Computed values

compound; case; method; remark; result
Mo(110) (clean surface); "surface Mo atom (bonded to 10 Mo, and to C and Co of the adsorbate; 0.1 Å above the adsorbate-free surface's top heavy atom; one of 2 alike) beside intact adsorbed CoCp2, coverage = 0.89/nm2"; RPBE ΔSCF on r2SCAN+rVV10 geometries; "its lab check passed, but had no case like this; partly dissociated, with a bond stretched by over 18%"; "core-level Mo 3d5/2 binding energy (from the Fermi level, calibrated to one measured line) 227.87 eV; core-level Mo 3d5/2 binding-energy shift (relative to the substrate's own line) -0.03 eV"
amorphous SiO2 with 4.1 F per nm²; "Mo atom (in Cl3MoO; bonded to O and 3 Cl, and to O of the surface) of reacted MoOCl4 (split into Cl3MoO (on O) and Cl (on Si)), coverage 0.69 per nm²"; HSE06 ΔSCF on r2SCAN+rVV10 geometries; "its lab check passed, but had no case like this; one small patch, and a learned potential made the glass; the surface is metastable, as it has a lower form; its calibration, in a metal, may not carry over; other products may be lower; less sure, as electrons probably drifted into a level that the hole pulls down; functionals disagree widely; less sure for a transition metal in a compound"; core-level Mo 3d5/2 binding energy (from the vacuum level of the adsorbate-free surface, calibrated to one measured line) 240.39 eV
pristine (001) facet of m-HfO₂; "Mo atom (in ClMoO2; bonded to 2 O and Cl, and to 2 O of the surface) of reacted MoO2Cl2 (split into ClMoO2 (on Hf and O) and Cl (on Hf)), coverage = 0.95/nm2"; HSE06 ΔSCF on r2SCAN+rVV10 geometries; "its lab check passed, but had no case like this; the surface is metastable, as it has a lower form; its calibration, in a metal, may not carry over; other products may be lower; less sure, as electrons probably drifted into a level that the hole pulls down; functionals disagree widely; less sure for a transition metal in a compound"; core-level Mo 3d5/2 binding energy (from the vacuum level of the adsorbate-free surface, calibrated to one measured line) 238.75 eV
Ge(100)-p(2×2) (clean, buckled dimers); "Mo atom (in ClMoO2; bonded to 2 O and Cl, and to 2 Ge of the surface) of the adsorbed product of the step MoO2Cl2 → MoO2Cl* + Cl*, coverage = 0.78/nm2"; r2SCAN ΔSCF on r2SCAN+rVV10 geometries; "its lab check passed, but had no case like this; its calibration, in a metal, may not carry over; the product may have lower forms; less sure, as electrons probably drifted into a level that the hole pulls down; less sure for a transition metal in a compound"; core-level Mo 3d5/2 binding energy (from the vacuum level of the adsorbate-free surface, calibrated to one measured line) 234.97 eV